Computed values

crystal, space group, theory, result
Sc5Zn2Te, I4/mcm, r²SCAN, states at the Fermi level 0.59 per eV per atom
Mg₃NiAg₂In₃, "P6̄2m, #189", r²SCAN, nearest neighbours (Ni–In) 2.65 Å; nearest neighbours (Ag–In) 2.88 Å; nearest neighbours (Mg–Ag) 2.93 Å
In4Sn3O12, P-1, r²SCAN, gap slope with pressure 44.7 meV/GPa; computed gap slope with log volume -8.09 eV; computed least direct gap slope with log volume -8.57 eV; hydrostatic bulk modulus 181 GPa
CaAu₃Al₃, "P2₁/m, #11", r²SCAN, mean Bader basin volume (Ca) 14.7 Å³; mean Bader basin volume (Au) 31.8 Å³; mean Bader basin volume (Al) 8.0 Å³
RbMnW2O8, C2/m, r2SCAN+U, nearest neighbours (W–O) 1.74 Å; nearest neighbours (Mn–O) 1.91 Å; nearest neighbours (Rb–O) 2.99 Å
TiCuGeAs, "P4/nmm, #129", r²SCAN, plasma frequency 2.92 eV; rms Fermi velocity 4.92 ×10⁵ m/s; resistivity times mean free path 29.6 ×10⁻¹⁶ Ω m²; lowest plasma frequency 1.81 eV; highest plasma frequency 3.34 eV; resistivity times mean free path along best axis 23.9 ×10⁻¹⁶ Ω m²
NaAl₂O₂(PO₄), "C2/c, #15", r²SCAN, nearest neighbours (P–O) 1.53 Å; nearest neighbours (Al–O) 1.77 Å; nearest neighbours (Na–O) 2.36 Å
Cu2PtCl6, R-3, r²SCAN, r2SCAN gap without the coupling 1.00 eV